First-principles data

## SSeSn in P3m1, neutral vacant Se site (site 1 of 2), 24-atom simulation cell
r2SCAN+rVV10 results
average outward displacement of the defect's nearest neighbors: 0.015 angstrom
maximum change in position of a host atom: 0.589 angstrom

## hexagonal La2O3, neutral vacant O site (4-fold site), 30-atom simulation cell
PBEsol results
average outward displacement of the defect's nearest neighbors: 0.071 angstrom
maximum change in position of a host atom: 0.120 angstrom